Relaxed structures from a DFT study of Mn substituting for Si at the (101) twin boundary in MnP-type NiSi

They can include metastable forms and reference structures, such as a clean host or a free molecule. Learned potentials proposed many of the starting structures, and made any amorphous part.

A slab (MnNi112Si111, net moment 4.9 μB), relaxed in r2SCAN with the first 40 atoms held:
224
Lattice="6.6893 7.5588 0 -6.6893 7.5588 0 0 0 38.27" pbc="T T F"
Ni -0.835 4.032 16.086
Ni -0.835 11.591 16.086
Ni 2.51 3.987 16.232
Si -2.513 5.596 16.167
Si 0.843 5.596 16.166
Si 4.176 5.596 16.167
Ni 2.51 11.546 16.232
Si 0.843 13.155 16.166
Ni -5.717 7.916 16.297
Ni -2.641 7.917 16.297
Ni 0.972 7.916 16.297
Ni 4.048 7.916 16.297
Ni -2.233 2.606 17.647
Ni 0.563 2.605 17.648
Ni -2.233 10.165 17.647
Ni 0.563 10.163 17.648
Si -0.835 8.24 17.679
Si 5.854 8.24 17.679
Si -4.179 8.942 17.774
Si 2.51 8.942 17.774
Si -4.178 5.164 18.203
Si 2.511 5.164 18.203
Si -0.835 4.461 18.295
Ni -2.232 6.383 18.331
Ni 0.562 6.382 18.329
Ni 4.457 6.383 18.331
Si -0.835 12.02 18.295
Ni 0.562 13.941 18.329
Ni -2.638 4.144 19.686
Ni 0.971 4.143 19.681
Ni -2.638 11.704 19.686
Ni 0.971 11.702 19.681
Si 0.845 1.825 19.814
Ni -4.18 7.777 19.752
Ni 2.509 7.777 19.752
Si -2.514 9.383 19.81
Si 0.845 9.383 19.814
Si 4.175 9.383 19.81
Ni -0.833 7.823 19.89
Ni 5.856 7.823 19.89
Ni -0.835 3.484 6.493
Ni 2.509 3.481 6.497
Si -4.181 5.721 6.548
Si 2.511 5.721 6.549
Ni -5.85 7.279 6.548
Ni -2.512 7.28 6.549
Ni 0.842 7.28 6.548
Ni 4.18 7.28 6.549
Ni -0.835 11.04 6.493
Ni 2.509 11.039 6.496
Si -0.835 5.726 6.551
Si -0.835 13.282 6.55
Si -0.835 1.274 7.085
Si -4.182 8.833 7.094
Si -0.836 8.831 7.086
Si 2.51 8.832 7.094
Si -2.506 3.148 7.88
Si 0.835 3.148 7.88
Si -2.506 10.707 7.88
Si 0.835 10.706 7.88
Si -2.507 6.268 8.539
Si 0.837 6.268 8.538
Si 4.184 6.268 8.539
Si 0.836 13.827 8.539
Ni -0.835 4.717 8.748
Ni 2.51 4.717 8.748
Ni -0.835 12.275 8.749
Ni 2.509 12.276 8.748
Ni 0.831 0.975 8.788
Ni -2.503 8.533 8.788
Ni 0.832 8.533 8.788
Ni 4.188 8.534 8.788
Ni -4.18 6.922 10.15
Ni 2.51 6.922 10.15
Ni -2.508 3.211 10.178
Ni 0.836 3.211 10.178
Ni -0.835 6.92 10.156
Ni 5.854 6.92 10.156
Ni -2.508 10.77 10.178
Ni 0.836 10.77 10.178
Si -0.837 1.619 10.32
Si -4.181 9.183 10.303
Si -0.837 9.178 10.319
Si 2.509 9.183 10.303
Si -0.834 4.714 10.988
Si 2.511 4.719 10.983
Si -0.834 12.272 10.988
Si 2.511 12.278 10.983
Si -5.854 6.638 11.704
Si -2.505 6.638 11.704
Si 0.836 6.638 11.704
Si 4.184 6.638 11.705
Si 0.837 2.176 12.283
Si -2.505 9.734 12.283
Si 0.837 9.735 12.283
Si 4.184 9.734 12.283
Ni -4.18 8.158 12.445
Ni 2.51 8.158 12.445
Ni -0.833 8.156 12.487
Ni 5.856 8.156 12.488
Ni -2.512 4.431 12.55
Ni 0.845 4.431 12.551
Ni -2.512 11.989 12.551
Ni 0.845 11.99 12.551
Ni -0.836 2.787 13.848
Ni -0.836 10.346 13.848
Ni -4.18 10.383 13.854
Ni 2.509 10.383 13.854
Ni -5.858 6.643 13.975
Ni -2.504 6.643 13.975
Ni 0.832 6.643 13.975
Ni 4.186 6.643 13.975
Si -0.835 5.077 14.112
Si -0.835 12.636 14.112
Si -4.18 5.075 14.173
Si 2.509 5.074 14.173
Si -4.18 8.181 14.673
Si 2.51 8.181 14.673
Si -0.835 8.146 14.798
Si 5.854 8.146 14.798
Si 0.835 2.522 15.406
Si -2.506 10.081 15.405
Si 0.835 10.081 15.405
Si 4.183 10.08 15.405
Si -2.505 6.31 20.571
Si 0.834 6.308 20.57
Si 4.185 6.311 20.571
Si 0.833 13.867 20.57
Si -0.833 4.371 21.176
Si -0.834 11.931 21.179
Si 2.509 4.409 21.303
Si 2.508 11.966 21.301
Si -4.18 8.861 21.812
Si 2.508 8.862 21.813
Si -0.833 1.304 21.87
Si -0.834 8.863 21.87
Ni -2.503 2.867 22.007
Ni 0.833 2.869 22.01
Ni -2.504 10.429 22.006
Ni 0.831 10.428 22.01
Ni -4.183 6.61 22.12
Ni -0.834 6.574 22.125
Ni 2.509 6.612 22.123
Ni -0.835 14.135 22.128
Ni -5.843 8.217 23.449
Ni -2.512 8.213 23.433
Ni 0.843 8.217 23.449
Ni 4.178 8.215 23.436
Ni -0.828 4.369 23.485
Ni 2.511 4.379 23.53
Ni -0.833 11.937 23.489
Ni 2.504 11.928 23.527
Si -2.505 5.947 23.668
Si 0.838 5.96 23.681
Si 4.185 5.957 23.683
Si 0.836 13.519 23.682
Si -2.505 2.855 24.272
Si 0.838 2.862 24.284
Si -2.506 10.416 24.271
Si 0.831 10.421 24.284
Si -4.173 8.502 25.019
Si -0.839 8.496 25.013
Si 2.512 8.494 25.02
Si 5.855 8.489 25.015
Si -4.183 5.399 25.636
Si -0.833 5.392 25.622
Si 2.513 5.415 25.649
Si -0.84 12.966 25.635
Ni -0.846 3.14 25.839
Ni 2.523 3.151 25.843
Ni -5.844 6.987 25.816
Ni -2.507 6.979 25.765
Ni 0.825 6.987 25.815
Ni 4.183 6.989 25.797
Ni -0.85 10.706 25.839
Ni 2.519 10.702 25.844
Ni -2.505 4.725 27.182
Ni 0.851 4.785 27.176
Ni 4.185 4.755 27.201
Ni 0.822 12.344 27.176
Ni -0.822 0.941 27.276
Ni -4.163 8.488 27.287
Ni -0.85 8.487 27.287
Ni 2.499 8.501 27.276
Si 0.851 2.497 27.388
Si 0.824 10.056 27.388
Si -2.507 10.079 27.477
Si 4.183 10.052 27.489
Si -2.506 6.92 28.005
Si -5.802 6.976 28.127
Si 0.787 6.976 28.125
Si 4.183 6.97 28.06
Si -4.177 5.032 28.744
Si -0.835 5.032 28.744
Si 2.53 5.084 28.798
Si -0.853 12.643 28.798
Si -0.81 1.99 29.449
Ni 0.85 3.53 29.37
Si 2.484 9.549 29.45
Ni 0.826 11.09 29.37
Si -4.168 9.539 29.452
Si -0.847 9.539 29.451
Ni -2.507 3.574 29.642
Ni -4.014 7.203 29.636
Ni -1 7.203 29.637
Ni 2.526 7.25 29.554
Ni 5.837 7.25 29.556
Ni -2.508 11.156 29.571
Si -2.507 5.842 30.884
Ni -0.453 5 30.964
Ni 2.071 5.006 30.974
Ni -0.396 12.564 30.975
Ni 2.128 12.559 30.964
Si -5.843 6.906 31.114
Si 0.828 6.906 31.114
Mn 4.181 6.609 31.333
Si 4.183 9.491 31.391
Si -2.507 9.717 31.397
Ni -0.437 1.167 31.535
Ni 2.113 8.725 31.536
Ni -4.591 8.831 31.532
Ni -0.423 8.831 31.53
Si 0.772 3.084 31.6
Si 0.906 10.642 31.599

A slab (MnNi112Si111, net moment 4.2 μB), relaxed in r2SCAN with the first 40 atoms held:
224
Lattice="6.6893 7.5588 0 -6.6893 7.5588 0 0 0 38.27" pbc="T T F"
Ni -0.835 4.032 16.086
Ni -0.835 11.591 16.086
Ni 2.51 3.987 16.232
Si -2.513 5.596 16.167
Si 0.843 5.596 16.166
Si 4.176 5.596 16.167
Ni 2.51 11.546 16.232
Si 0.843 13.155 16.166
Ni -5.717 7.916 16.297
Ni -2.641 7.917 16.297
Ni 0.972 7.916 16.297
Ni 4.048 7.916 16.297
Ni -2.233 2.606 17.647
Ni 0.563 2.605 17.648
Ni -2.233 10.165 17.647
Ni 0.563 10.163 17.648
Si -0.835 8.24 17.679
Si 5.854 8.24 17.679
Si -4.179 8.942 17.774
Si 2.51 8.942 17.774
Si -4.178 5.164 18.203
Si 2.511 5.164 18.203
Si -0.835 4.461 18.295
Ni -2.232 6.383 18.331
Ni 0.562 6.382 18.329
Ni 4.457 6.383 18.331
Si -0.835 12.02 18.295
Ni 0.562 13.941 18.329
Ni -2.638 4.144 19.686
Ni 0.971 4.143 19.681
Ni -2.638 11.704 19.686
Ni 0.971 11.702 19.681
Si 0.845 1.825 19.814
Ni -4.18 7.777 19.752
Ni 2.509 7.777 19.752
Si -2.514 9.383 19.81
Si 0.845 9.383 19.814
Si 4.175 9.383 19.81
Ni -0.833 7.823 19.89
Ni 5.856 7.823 19.89
Ni 2.526 3.438 6.483
Ni -0.836 3.621 6.496
Si -4.472 5.615 6.495
Si 2.8 5.623 6.498
Si -0.839 5.924 6.511
Ni -2.858 7.168 6.481
Ni 1.181 7.169 6.479
Ni -0.835 10.994 6.502
Ni 2.489 10.99 6.483
Si -0.834 13.198 6.528
Ni -5.972 7.285 6.557
Ni 4.308 7.287 6.558
Si -0.833 1.386 7.027
Si -4.304 8.826 7.078
Si 2.631 8.82 7.083
Mn -0.838 8.549 7.164
Si -2.501 3.187 7.881
Si 0.829 3.188 7.882
Si -2.491 10.62 7.87
Si 0.818 10.617 7.871
Si -2.571 6.282 8.511
Si 0.899 6.282 8.51
Si 4.237 6.266 8.562
Si 0.784 13.824 8.562
Ni 2.555 4.706 8.732
Ni -0.836 4.793 8.712
Ni 2.463 12.262 8.732
Ni 0.786 0.989 8.795
Ni -2.69 8.519 8.824
Ni 1.016 8.517 8.826
Ni 4.235 8.548 8.795
Ni -0.835 12.223 8.767
Ni -0.836 6.94 10.088
Ni -2.487 3.234 10.177
Ni 0.815 3.235 10.178
Ni -4.243 6.908 10.161
Ni 2.571 6.908 10.16
Ni 5.855 6.91 10.178
Si -0.838 9.165 10.235
Ni -2.522 10.739 10.179
Ni 0.848 10.738 10.18
Si -4.246 9.189 10.346
Si 2.574 9.188 10.344
Si -0.835 1.621 10.352
Si 2.521 4.714 10.977
Si -0.835 4.75 10.957
Si -0.835 12.241 11
Si 2.498 12.272 10.977
Si 4.202 6.614 11.736
Si -2.515 6.657 11.673
Si 0.845 6.656 11.672
Si 0.817 14.173 11.737
Si 0.827 2.191 12.299
Si -2.502 9.716 12.27
Si 0.833 9.716 12.27
Si 4.193 9.748 12.3
Ni -2.503 4.449 12.534
Ni 0.834 4.451 12.535
Ni -0.834 8.146 12.465
Ni -4.196 8.154 12.453
Ni 2.526 8.154 12.452
Ni 5.856 8.157 12.507
Ni -2.514 11.97 12.561
Ni 0.845 11.97 12.562
Ni -0.836 10.337 13.842
Ni -0.836 2.795 13.857
Ni -4.179 10.383 13.852
Ni 2.507 10.383 13.852
Ni -5.859 6.642 13.992
Ni -2.507 6.644 13.96
Ni 0.834 6.645 13.96
Ni 4.186 6.642 13.991
Si -0.836 5.086 14.113
Si -0.837 12.63 14.113
Si -4.176 5.074 14.169
Si 2.505 5.074 14.169
Si -4.179 8.182 14.677
Si 2.509 8.182 14.677
Si -0.835 8.14 14.783
Si 5.854 8.149 14.81
Si 0.838 2.524 15.407
Si -2.503 10.079 15.403
Si 0.831 10.079 15.404
Si 4.18 10.083 15.407
Si -2.505 6.311 20.572
Si 0.834 6.308 20.57
Si 4.184 6.311 20.572
Si 0.833 13.866 20.57
Si -0.834 4.372 21.178
Si -0.834 11.931 21.178
Si 2.508 4.409 21.302
Si 2.508 11.967 21.302
Si -4.18 8.863 21.809
Si 2.51 8.863 21.809
Si -0.835 1.306 21.867
Si -0.836 8.865 21.867
Ni -2.504 2.869 22.01
Ni 0.832 2.871 22.004
Ni -2.504 10.429 22.01
Ni 0.832 10.43 22.004
Ni -4.183 6.613 22.123
Ni -0.834 6.577 22.128
Ni 2.506 6.613 22.123
Ni -0.834 14.136 22.129
Ni -5.845 8.219 23.444
Ni -2.513 8.217 23.439
Ni 0.844 8.219 23.443
Ni 4.177 8.217 23.439
Ni -0.828 4.377 23.49
Ni 2.505 4.378 23.531
Ni -0.828 11.936 23.49
Ni 2.505 11.937 23.531
Si -2.505 5.951 23.669
Si 0.837 5.967 23.692
Si 4.184 5.951 23.669
Si 0.837 13.525 23.692
Si -2.506 2.861 24.275
Si 0.835 2.862 24.274
Si -2.506 10.42 24.275
Si 0.834 10.421 24.274
Si -0.828 0.939 25.005
Si -4.185 8.504 25.011
Si -0.828 8.498 25.005
Si 2.504 8.504 25.01
Si -4.188 5.414 25.646
Si -0.829 5.406 25.632
Si 2.501 5.414 25.646
Si -0.829 12.965 25.632
Ni -0.837 3.152 25.838
Ni 2.509 3.155 25.844
Ni -5.855 6.989 25.839
Ni -2.508 6.995 25.758
Ni 0.834 6.989 25.838
Ni 4.182 6.995 25.758
Ni -0.837 10.71 25.838
Ni 2.509 10.714 25.843
Ni -2.505 4.741 27.178
Ni 4.184 4.741 27.178
Ni 0.837 4.795 27.214
Ni 0.837 12.354 27.214
Ni -4.193 8.474 27.277
Ni -0.821 8.474 27.276
Ni 2.496 8.473 27.276
Ni 5.869 8.473 27.276
Si 0.837 2.509 27.406
Si -2.507 10.057 27.444
Si 0.837 10.068 27.406
Si 4.182 10.057 27.443
Si -2.506 6.925 27.981
Si 4.183 6.925 27.981
Si -5.852 6.981 28.199
Si 0.837 6.981 28.199
Si -4.161 5.039 28.79
Si -0.852 5.039 28.791
Si 2.528 5.039 28.79
Si -0.852 12.598 28.79
Si -0.847 1.983 29.341
Si -4.171 9.541 29.348
Si -0.846 9.542 29.343
Si 2.519 9.541 29.346
Ni 0.837 3.505 29.449
Ni 0.838 11.064 29.449
Ni -2.508 3.544 29.618
Ni -2.508 11.103 29.617
Ni -3.93 7.232 29.693
Ni -1.085 7.233 29.694
Ni 2.76 7.232 29.693
Ni 5.604 7.233 29.693
Ni -0.413 5.071 30.995
Ni 2.089 5.072 30.994
Si -2.507 5.747 30.985
Si 4.182 5.747 30.986
Ni -0.413 12.63 30.995
Ni 2.089 12.631 30.995
Si -5.853 7.019 31.05
Si 0.838 7.019 31.05
Si -2.505 8.935 31.166
Si 4.184 8.933 31.165
Ni -0.339 1.405 31.417
Ni -4.669 8.956 31.427
Ni -0.34 8.962 31.419
Ni 2.02 8.958 31.425
Si 0.845 3.301 31.796
Si 0.841 10.86 31.796

A slab (MnNi112Si111, net moment 4.7 μB), relaxed in r2SCAN with the first 40 atoms held:
224
Lattice="6.6893 7.5588 0 -6.6893 7.5588 0 0 0 38.27" pbc="T T F"
Ni -0.835 4.032 16.086
Ni -0.835 11.591 16.086
Ni 2.51 3.987 16.232
Si -2.513 5.596 16.167
Si 0.843 5.596 16.166
Si 4.176 5.596 16.167
Ni 2.51 11.546 16.232
Si 0.843 13.155 16.166
Ni -5.717 7.916 16.297
Ni -2.641 7.917 16.297
Ni 0.972 7.916 16.297
Ni 4.048 7.916 16.297
Ni -2.233 2.606 17.647
Ni 0.563 2.605 17.648
Ni -2.233 10.165 17.647
Ni 0.563 10.163 17.648
Si -0.835 8.24 17.679
Si 5.854 8.24 17.679
Si -4.179 8.942 17.774
Si 2.51 8.942 17.774
Si -4.178 5.164 18.203
Si 2.511 5.164 18.203
Si -0.835 4.461 18.295
Ni -2.232 6.383 18.331
Ni 0.562 6.382 18.329
Ni 4.457 6.383 18.331
Si -0.835 12.02 18.295
Ni 0.562 13.941 18.329
Ni -2.638 4.144 19.686
Ni 0.971 4.143 19.681
Ni -2.638 11.704 19.686
Ni 0.971 11.702 19.681
Si 0.845 1.825 19.814
Ni -4.18 7.777 19.752
Ni 2.509 7.777 19.752
Si -2.514 9.383 19.81
Si 0.845 9.383 19.814
Si 4.175 9.383 19.81
Ni -0.833 7.823 19.89
Ni 5.856 7.823 19.89
Ni -0.835 3.483 6.493
Ni 2.509 3.48 6.497
Si -4.181 5.721 6.549
Si 2.511 5.721 6.549
Ni -5.85 7.279 6.548
Ni -2.512 7.28 6.549
Ni 0.842 7.28 6.548
Ni 4.18 7.28 6.549
Ni -0.835 11.04 6.493
Ni 2.509 11.039 6.497
Si -0.835 5.726 6.551
Si -0.835 13.282 6.55
Si -0.835 1.274 7.085
Si -4.182 8.832 7.095
Si -0.836 8.831 7.086
Si 2.51 8.832 7.095
Si -2.506 3.148 7.88
Si 0.835 3.148 7.88
Si -2.506 10.706 7.88
Si 0.835 10.706 7.88
Si -2.507 6.268 8.539
Si 0.837 6.268 8.539
Si 4.184 6.268 8.539
Si 0.836 13.827 8.539
Ni -0.835 4.717 8.749
Ni 2.51 4.717 8.748
Ni -0.835 12.274 8.749
Ni 2.509 12.276 8.748
Ni 0.831 0.975 8.789
Ni -2.503 8.533 8.789
Ni 0.832 8.533 8.789
Ni 4.188 8.533 8.788
Ni -4.18 6.922 10.15
Ni 2.51 6.922 10.15
Ni -2.508 3.211 10.178
Ni 0.836 3.211 10.178
Ni -0.835 6.919 10.156
Ni 5.854 6.92 10.156
Ni -2.508 10.77 10.178
Ni 0.836 10.77 10.178
Si -0.837 1.619 10.32
Si -4.181 9.183 10.304
Si -0.837 9.178 10.319
Si 2.509 9.183 10.303
Si -0.834 4.714 10.988
Si 2.511 4.719 10.983
Si -0.834 12.272 10.988
Si 2.511 12.278 10.983
Si -5.854 6.637 11.705
Si -2.505 6.638 11.705
Si 0.835 6.638 11.704
Si 4.184 6.638 11.705
Si 0.837 2.176 12.283
Si -2.505 9.734 12.283
Si 0.837 9.735 12.283
Si 4.184 9.734 12.283
Ni -4.179 8.157 12.445
Ni 2.51 8.157 12.446
Ni -0.834 8.156 12.488
Ni 5.856 8.156 12.488
Ni -2.512 4.43 12.551
Ni 0.845 4.431 12.551
Ni -2.512 11.989 12.551
Ni 0.845 11.99 12.551
Ni -0.836 2.787 13.849
Ni -0.836 10.346 13.848
Ni -4.18 10.383 13.854
Ni 2.509 10.383 13.854
Ni -5.858 6.643 13.975
Ni -2.504 6.643 13.975
Ni 0.832 6.643 13.975
Ni 4.186 6.643 13.975
Si -0.835 5.077 14.112
Si -0.835 12.636 14.112
Si -4.18 5.074 14.173
Si 2.51 5.074 14.173
Si -4.18 8.181 14.673
Si 2.51 8.181 14.674
Si -0.835 8.145 14.798
Si 5.854 8.145 14.798
Si 0.835 2.522 15.405
Si -2.506 10.081 15.405
Si 0.834 10.081 15.405
Si 4.183 10.081 15.405
Si -2.505 6.309 20.57
Si 0.832 6.307 20.569
Si 4.185 6.312 20.574
Si 0.836 13.866 20.569
Si -0.833 4.37 21.178
Si -0.833 11.933 21.18
Si 2.508 4.411 21.304
Si 2.508 11.965 21.302
Si -4.173 8.861 21.808
Si 2.503 8.864 21.809
Si -0.828 1.307 21.867
Si -0.843 8.864 21.867
Ni -2.503 2.867 22.002
Ni 0.839 2.87 22.007
Ni -2.504 10.431 22.014
Ni 0.826 10.428 22.007
Ni -4.179 6.61 22.123
Ni -0.837 6.575 22.129
Ni 2.502 6.614 22.123
Ni -0.829 14.137 22.128
Ni -5.825 8.218 23.442
Ni -2.513 8.218 23.448
Ni 0.822 8.217 23.442
Ni 4.177 8.214 23.423
Ni -0.832 4.375 23.488
Ni 2.504 4.379 23.534
Ni -0.829 11.938 23.492
Ni 2.508 11.934 23.53
Si -2.506 5.954 23.677
Si 0.832 5.964 23.691
Si 4.184 5.951 23.667
Si 0.841 13.522 23.69
Si -2.507 2.854 24.264
Si 0.847 2.86 24.274
Si -2.506 10.426 24.284
Si 0.821 10.419 24.274
Si -4.173 8.509 25.034
Si -0.842 8.503 25.03
Si 2.499 8.494 24.98
Si 5.865 8.488 24.975
Si -4.183 5.409 25.643
Si -0.835 5.401 25.629
Si -0.826 12.965 25.638
Si 2.497 5.414 25.652
Ni -0.828 3.146 25.82
Ni -5.84 6.993 25.828
Ni -2.508 6.994 25.783
Ni 0.818 6.993 25.828
Ni 4.182 6.991 25.758
Ni 2.499 10.707 25.826
Ni 2.512 3.154 25.86
Ni -0.84 10.71 25.856
Ni 4.183 4.748 27.201
Ni -2.505 4.75 27.185
Ni 0.814 4.772 27.208
Ni 2.498 8.466 27.23
Ni 5.867 8.466 27.23
Ni 0.859 12.331 27.208
Ni -4.159 8.496 27.314
Ni -0.856 8.496 27.315
Si 0.854 2.495 27.414
Si 0.819 10.054 27.415
Si 4.182 10.06 27.367
Si -2.508 10.084 27.508
Si -2.508 6.921 28.024
Si 4.182 6.949 27.986
Si -5.815 6.985 28.158
Si 0.799 6.986 28.158
Si 2.489 5.065 28.747
Si -0.815 12.624 28.746
Si -4.169 5.041 28.81
Si -0.846 5.041 28.809
Si -0.911 1.993 29.229
Si 2.584 9.553 29.23
Ni 0.809 3.494 29.465
Si -4.192 9.523 29.494
Si -0.826 9.523 29.494
Ni 0.863 11.053 29.466
Ni -2.507 3.58 29.61
Ni 2.633 7.256 29.599
Ni 5.728 7.256 29.6
Ni -2.509 11.199 29.615
Ni -3.993 7.203 29.677
Ni -1.025 7.203 29.678
Ni 2.153 5.126 30.949
Si -2.509 5.765 30.884
Ni -0.483 12.684 30.948
Ni -0.374 5.056 31.038
Si 4.18 5.987 30.981
Ni 2.044 12.616 31.039
Ni -0.068 1.557 31.15
Si -5.872 7.024 31.106
Si 0.854 7.024 31.106
Ni 1.738 9.116 31.149
Mn 4.18 8.736 31.194
Si -2.51 9.739 31.395
Ni -4.46 8.791 31.629
Ni -0.56 8.79 31.629
Si 1.244 3.263 31.749
Si 0.427 10.821 31.748

A slab (MnNi112Si111, net moment 4.7 μB), relaxed in r2SCAN with the first 40 atoms held:
224
Lattice="6.6893 7.5588 0 -6.6893 7.5588 0 0 0 38.27" pbc="T T F"
Ni -0.835 4.032 16.086
Ni -0.835 11.591 16.086
Ni 2.51 3.987 16.232
Si -2.513 5.596 16.167
Si 0.843 5.596 16.166
Si 4.176 5.596 16.167
Ni 2.51 11.546 16.232
Si 0.843 13.155 16.166
Ni -5.717 7.916 16.297
Ni -2.641 7.917 16.297
Ni 0.972 7.916 16.297
Ni 4.048 7.916 16.297
Ni -2.233 2.606 17.647
Ni 0.563 2.605 17.648
Ni -2.233 10.165 17.647
Ni 0.563 10.163 17.648
Si -0.835 8.24 17.679
Si 5.854 8.24 17.679
Si -4.179 8.942 17.774
Si 2.51 8.942 17.774
Si -4.178 5.164 18.203
Si 2.511 5.164 18.203
Si -0.835 4.461 18.295
Ni -2.232 6.383 18.331
Ni 0.562 6.382 18.329
Ni 4.457 6.383 18.331
Si -0.835 12.02 18.295
Ni 0.562 13.941 18.329
Ni -2.638 4.144 19.686
Ni 0.971 4.143 19.681
Ni -2.638 11.704 19.686
Ni 0.971 11.702 19.681
Si 0.845 1.825 19.814
Ni -4.18 7.777 19.752
Ni 2.509 7.777 19.752
Si -2.514 9.383 19.81
Si 0.845 9.383 19.814
Si 4.175 9.383 19.81
Ni -0.833 7.823 19.89
Ni 5.856 7.823 19.89
Ni -0.835 3.482 6.493
Ni 2.509 3.48 6.497
Si -4.18 5.721 6.549
Si 2.51 5.721 6.549
Ni -5.849 7.279 6.548
Ni -2.511 7.279 6.549
Ni 0.841 7.279 6.548
Ni 4.179 7.279 6.549
Ni -0.835 11.041 6.493
Ni 2.509 11.039 6.497
Si -0.836 5.725 6.551
Si -0.835 13.283 6.551
Si -0.835 1.273 7.086
Si -4.181 8.832 7.094
Si -0.836 8.832 7.086
Si 2.509 8.832 7.095
Si -2.506 3.148 7.88
Si 0.835 3.147 7.88
Si -2.506 10.707 7.88
Si 0.835 10.706 7.88
Si -2.506 6.268 8.539
Si 0.837 6.268 8.539
Si 4.183 6.268 8.539
Si 0.837 13.827 8.539
Ni -0.835 4.716 8.749
Ni 2.51 4.717 8.748
Ni -0.835 12.275 8.749
Ni 2.51 12.276 8.748
Ni 0.831 0.974 8.788
Ni -2.503 8.533 8.788
Ni 0.831 8.533 8.789
Ni 4.187 8.533 8.788
Ni -4.18 6.922 10.15
Ni 2.509 6.922 10.15
Ni -2.508 3.211 10.178
Ni 0.836 3.211 10.178
Ni -0.835 6.919 10.156
Ni 5.854 6.919 10.156
Ni -2.508 10.77 10.178
Ni 0.836 10.77 10.178
Si -0.837 1.619 10.32
Si -4.181 9.183 10.303
Si -0.837 9.178 10.32
Si 2.508 9.183 10.303
Si -0.834 4.713 10.988
Si 2.511 4.719 10.983
Si -0.834 12.272 10.988
Si 2.511 12.278 10.983
Si -5.854 6.637 11.705
Si -2.505 6.638 11.705
Si 0.835 6.638 11.704
Si 4.184 6.638 11.705
Si 0.837 2.176 12.283
Si -2.505 9.734 12.283
Si 0.837 9.735 12.283
Si 4.184 9.734 12.283
Ni -4.18 8.157 12.446
Ni 2.51 8.157 12.446
Ni -0.834 8.156 12.488
Ni 5.856 8.156 12.488
Ni -2.512 4.43 12.55
Ni 0.845 4.431 12.551
Ni -2.512 11.989 12.551
Ni 0.845 11.99 12.551
Ni -0.836 2.787 13.848
Ni -0.836 10.346 13.848
Ni -4.18 10.383 13.854
Ni 2.509 10.383 13.854
Ni -5.858 6.643 13.976
Ni -2.504 6.643 13.975
Ni 0.832 6.643 13.975
Ni 4.186 6.643 13.975
Si -0.836 5.077 14.112
Si -0.836 12.636 14.112
Si -4.18 5.074 14.173
Si 2.51 5.074 14.173
Si -4.18 8.181 14.674
Si 2.51 8.181 14.674
Si -0.835 8.145 14.798
Si 5.854 8.145 14.798
Si 0.834 2.522 15.405
Si -2.506 10.081 15.405
Si 0.834 10.081 15.405
Si 4.183 10.08 15.405
Si -2.505 6.31 20.573
Si 0.833 6.307 20.569
Si 4.185 6.311 20.574
Si 0.834 13.866 20.57
Si -0.833 4.373 21.18
Si -0.834 11.932 21.18
Si 2.508 4.408 21.304
Si 2.509 11.969 21.304
Si -4.178 8.863 21.808
Si 2.509 8.863 21.805
Si -0.832 1.306 21.865
Si -0.839 8.866 21.865
Ni -2.503 2.869 22.005
Ni 0.833 2.871 22.005
Ni -2.505 10.43 22.012
Ni 0.832 10.431 22.001
Ni -4.183 6.612 22.125
Ni -0.833 6.577 22.13
Ni 2.503 6.611 22.124
Ni -0.831 14.135 22.13
Ni -5.839 8.22 23.438
Ni -2.515 8.221 23.438
Ni 0.841 8.218 23.431
Ni 4.177 8.215 23.427
Ni -0.831 4.377 23.494
Ni 2.503 4.378 23.535
Ni -0.827 11.939 23.494
Ni 2.509 11.941 23.535
Si 4.183 5.947 23.666
Si -2.503 5.957 23.674
Si 0.834 5.967 23.703
Si 0.838 13.526 23.703
Si -2.504 2.856 24.267
Si 0.836 2.861 24.273
Si -2.508 10.424 24.282
Si 0.834 10.421 24.267
Si -0.828 0.935 24.987
Si -4.185 8.504 25.015
Si -0.824 8.5 24.992
Si 2.499 8.504 24.985
Si -0.828 5.406 25.641
Si -0.829 12.968 25.648
Si -4.183 5.422 25.655
Si 2.494 5.409 25.659
Ni 4.173 6.994 25.744
Ni -0.836 3.148 25.835
Ni -5.852 6.993 25.839
Ni -2.501 7.003 25.766
Ni 0.833 6.986 25.848
Ni -0.829 10.713 25.837
Ni 2.512 10.717 25.834
Ni 2.499 3.151 25.852
Ni 4.184 4.736 27.195
Ni -2.503 4.778 27.194
Ni 0.824 4.783 27.236
Ni 2.499 8.465 27.236
Ni 5.856 8.467 27.245
Ni 0.847 12.357 27.244
Ni -4.198 8.482 27.283
Ni -0.804 8.477 27.254
Si 0.823 2.504 27.43
Si -2.509 10.056 27.438
Si 0.857 10.085 27.408
Si 4.18 10.081 27.414
Si 4.177 6.92 27.958
Si -2.492 6.959 27.994
Si -5.85 6.997 28.197
Si 0.837 6.981 28.238
Si 2.52 5.024 28.809
Si -4.168 5.081 28.827
Si -0.846 5.073 28.832
Si -0.843 12.6 28.816
Si -0.941 1.984 29.287
Si -0.812 9.54 29.256
Si 2.575 9.515 29.252
Si -4.172 9.579 29.354
Ni 0.783 3.465 29.491
Ni 0.879 11.056 29.527
Ni -2.542 3.601 29.6
Ni 2.745 7.246 29.633
Ni 5.626 7.255 29.631
Ni -2.458 11.07 29.607
Ni -3.925 7.283 29.697
Ni -1.075 7.282 29.708
Ni 2.18 4.949 30.97
Ni -0.425 4.987 31.02
Ni -4.595 5.208 31.035
Si -2.459 5.801 31
Si -5.888 7.123 31.046
Ni -0.444 12.73 31.004
Si -2.468 8.876 31.127
Si 4.143 5.934 31.232
Ni -0.395 1.536 31.328
Ni -0.317 9.325 31.339
Ni 2.14 9.392 31.328
Mn 0.913 7.108 31.437
Si 4.136 8.378 31.372
Ni -4.666 9.008 31.436
Si 0.892 3.347 31.886
Si 0.837 11.131 31.943
